Crystal, Symmetry, System, Functional, Result
monoclinic Bi2Te2O5(TeO3)2, -, electron transport, hybrid DFT (HSE06), Seebeck coefficient at 300 K (doping 1e+18 per cm³) -592 μV/K; Seebeck coefficient at 300 K (doping 1e+19 per cm³) -394 μV/K; Seebeck coefficient at 300 K (doping 1e+20 per cm³) -204 μV/K; Seebeck coefficient at 300 K (doping 1e+21 per cm³) -51 μV/K
Sr3AlGe2, Pnma, -, DFT (r2SCAN), volume 30.4 Å³ per atom